First-principles data

crystal, space group, functional, volume [Å3/atom]
LaHfSbO6, "P-31c, No. 163", r2SCAN, 14.4
RbSrSnSe3, Cmcm, r²SCAN+rVV10, 34.1
CsCeMo2O8, "P-3m1, No. 164", r²SCAN+U, 22.6
C12H36AlCl3O6S6, R-3, r²SCAN+rVV10, 10.2